Calculated properties

Mn10CuGe5 (#97) by r²SCAN -> formation energy -0.16 eV atom⁻¹
Li3CuB3O7 (#2) by r²SCAN+U -> formation energy relative to the convex hull 24 meV per atom, density 2.82 g/cm3
Cs2ZrIBr5 (I4mm) by r²SCAN+rVV10 -> formation energy -1.84 eV atom⁻¹
Co6GeB2 (Immm) by r²SCAN -> shortest B–B distance 1.78 Å, first-neighbor distance r(Co–B) 2.00 Å, first-neighbor distance r(Co–Ge) 2.29 Å
La2Pt2Zn (#127) by r²SCAN -> shortest Pt–Pt distance 2.90 Å, first-neighbor distance r(La–Pt) 2.91 Å, first-neighbor distance r(Pt–Zn) 3.02 Å
Fe14AlSi (#123) by r²SCAN -> Fe 3d projected DOS at the Fermi level (states/eV per Fe atom) 0.49, Al 3p projected DOS at the Fermi level (states/eV per Al atom) 0.22, Si 3p projected DOS at the Fermi level (states/eV per Si atom) 0.24
AlZrSbO6 (#102) by r²SCAN -> ab-plane effective electron mass 1.5 m_0, electron effective mass along c 0.56 m_0
Fe2Pd6Ga (C2/m) by r²SCAN -> Fe atomic magnetic moment μ(Fe) 3.33 μB
Fe5Al2 (#166) by r²SCAN -> D(EF) 0.73 per eV per atom
La3RhSe2 (#139) by r²SCAN+rVV10 -> ε′(633 nm) 3.6, imaginary relative permittivity (2nk) at 633 nm 5.0
Pd3Au2Zn (#65) by r²SCAN -> K0 162 GPa
Rb2NaTiOF5 (#107) by r²SCAN -> formation energy -3.31 eV atom⁻¹
ScPdPtIn (F-43m) by r²SCAN -> reflectivity for light of wavelength 450 nm 35 %, reflectivity for light of wavelength 550 nm 35 %, reflectivity for light of wavelength 633 nm 60 %, reflectivity for light of wavelength 650 nm 63 %
Rb2Al2O(PO4)2 (P-1) by r²SCAN -> density of states effective mass for electrons 0.49 m_0, conduction-band effective DOS at 300 K 8.5e+18 cm^-3, CB1–CB2 separation 2.46 eV, hole effective mass 9.8 m_0, valence band DOS mass 9.7 m_0, effective density of states at the valence band edge at 300 K 7.6e+20 cm^-3
LiSi2BO6 (Ibam) by r²SCAN shifted to the HSE06 gap -> zero-frequency electronic refractive index 1.52, electronic part of the relative permittivity (εel) 2.32, index of refraction at 589 nm 1.53, long-wavelength birefringence 0.003, birefringence Δn at 589 nm 0.003, Abbe number 91
Mg2Ir3P (#166) by r²SCAN -> interband contribution to ε2 at 3 eV 15, interband contribution to ε2 at 5 eV 5.3
C13H16N4O2 (#2) by r²SCAN+rVV10 shifted to the HSE06 gap -> refractive index at 589 nm in a direction 22° from the b axis 1.53, n (λ = 589 nm, E at 28° to a) 1.97, refractive index n for 589 nm light polarised at 26° to the c axis 1.98
CaAgScS3 (#11) by r²SCAN shifted to the HSE06 gap -> calculated E_onset − Eg 0.96 eV, optical absorption edge at 10 μm⁻¹ (direct transitions only) 3.20 eV, α_dir(589 nm) 0.51 per μm, ideal solar conversion efficiency of a 0.5 micron thick PV cell without phonon-assisted absorption 13.1 %
Ca2CuAlO5 (#46) by r²SCAN -> formation energy -2.55 eV atom⁻¹
BaCaAu2In (I-4m2) by r²SCAN -> C_abs/V of a small sphere in water (400–700 nm) 28 μm²/μm³, C_abs/V of a small sphere in water (700–1350 nm) 7.0 μm²/μm³
BaAcGaS4 (#11) by r²SCAN+rVV10 -> magnitude of CQ(Ga) 6.44 MHz, highest Ga NQR frequency 3.60 MHz, zz component of the Ac electric-field-gradient tensor in its principal axis system -21.2 ×10²¹ V/m², electric field gradient asymmetry η at the actinium nucleus 0.75
V12AuAl3 (#47) by r²SCAN -> density 6.57 g/cm3
Zn(H2PO2)2·H2O (#14) by r²SCAN -> r²SCAN bandgap excluding SOC 5.50 eV
Sr2Pb2EuCu3O8 (#123) by r²SCAN+U -> mean Bader effective charge QB of Sr 1.62 e, mean Bader effective charge QB of Pb 1.17 e, mean Bader effective charge QB of Eu 2.04 e, mean Bader effective charge QB of Cu 0.91 e, mean Bader effective charge QB of O -1.29 e
AgTe3 (I4/mmm) by r²SCAN+rVV10 -> Ag 4d projected DOS at the Fermi level (states/eV per Ag atom) 0.11, Te 5s projected DOS at the Fermi level (states/eV per Te atom) 0.017, Te 5p projected DOS at the Fermi level (states/eV per Te atom) 0.46
Ti2PtAs2 (#194) by r²SCAN -> interband contribution to ε2 at 3 eV 11, interband contribution to ε2 at 5 eV 8.8
Fe3Pd4 (#12) by r²SCAN -> first-neighbor distance r(Fe–Pd) 2.56 Å, shortest Fe–Fe distance 2.60 Å
Hg2SiO4 (Fddd) by r²SCAN+rVV10 -> cell volume per atom 13.8 Å^3/atom
HfFeP (#62) by r²SCAN -> ρλ figure of merit along the worst transport axis 38.4 ×10⁻¹⁶ Ω m²
Sr2CoWO6 (#2) by r²SCAN+U -> C24 -17.4 GPa, C25 -9.3 GPa, C26 12.2 GPa, C34 11.0 GPa, C35 2.0 GPa, C36 -2.4 GPa
Ti4W2In3C3 (C2/c) by r²SCAN -> number of electrons in occupied 5p states per In atom 2.3, indium 5p band centre (filled states only, Fermi level at zero) -3.56 eV, number of electrons in occupied 2p states per C atom 3.3, carbon 2p band centre (filled states only, Fermi level at zero) -4.73 eV
Ca3ScAl8 (#156) by r²SCAN -> reflectivity for light of wavelength 450 nm 58 %, reflectivity for light of wavelength 550 nm 58 %, reflectivity for light of wavelength 633 nm 56 %, reflectivity for light of wavelength 650 nm 56 %